DFT results

## diamond cubic Si [Fd-3m], Ge on Si's site next to interstitial Cr, charge +1, spin 5/2, about C2v symmetry, nucleus: Si with 4 Si at 2.33 to 2.42 Å and 1 Cr at 2.47 Å, 2.47 Å from the atom with the most spin, mean of 2 alike
HSE results
remark: the isotropic part lacks core polarization
smallest-magnitude principal value of the ²⁹Si hyperfine tensor: 7.38 MHz
²⁹Si principal hyperfine coupling constant (intermediate in magnitude): 7.55 MHz
silicon-29 hyperfine interaction along the principal axis of strongest coupling: 9.49 MHz